DFT results

compound; case; functional; remark; core-level W 4f7/2 binding energy (from the Fermi level, calibrated to one measured line) [eV]; core-level W 4f7/2 binding-energy shift (relative to the substrate's own line) [eV]
clean (110) surface of tungsten; "surface W atom (bonded to 10 W, and to N of the adsorbate; 0.1 Å above the adsorbate-free surface's top heavy atom) beside intact adsorbed SiMe3(NEt2), θ = 0.88 nm⁻²"; RPBE ΔSCF on r2SCAN+rVV10 geometries; its lab check passed, but had no case like this; 31.28; -0.11